Simulation summary

one Xe atom on free-standing monolayer h-BN with a 13-atom hole (the three rings about one B) whose 9 rim atoms each carry one H, in its physisorption well by HSE06-D3(BJ) on r²SCAN+rVV10 geometries → computed E_LUMO − E_HOMO at Γ (92 sheet atoms per periodic cell) 5.66 eV
a-SiO₂ (4.1 F/nm²), C atom (bonded to 2 H, N and C; C-N 1.46 Å, C-C 1.52 Å; one of 7 alike) of intact adsorbed Hf(NEt2)4, coverage 0.69 per nm² by r²SCAN ΔSCF on r²SCAN+rVV10 geometries (remark: its lab check passed, but had no case like this; one small patch, and a learned potential made the glass; the surface is metastable, as it has a lower form) → C 1s core-level binding energy (CLBE, from the surface's pre-adsorption vacuum level, aligned to one measured peak) 291.14 eV